First-principles data

In<sub>3</sub>Ga<sub>2</sub>AlN<sub>6</sub> (#3), C-on-N substitution (next to 2 Ga and 2 In), 1 in every 12 substituted / BEEF-vdW (remark: doubtful: it includes the strain energy of another functional's geometry) / substitution energy 2.93 eV
Mg<sub>3</sub>Ag<sub>4</sub>Al (#139), Ca-on-Mg substitution (14-fold site), 1 in every 15 substituted / r²SCAN / substitution energy 0.37 eV
2H-TaS2 (P63/mmc), Mo substituting for Ta, 1 in 8 / r2SCAN+D3(BJ) / substitution energy 0.67 eV
Y<sub>6</sub>PdNi (#26), Ti-on-Y substitution (site 2 of 4), 1 in every 24 substituted / vdW-DF (remark: doubtful: it includes the strain energy of another functional's geometry) / substitution energy 1.14 eV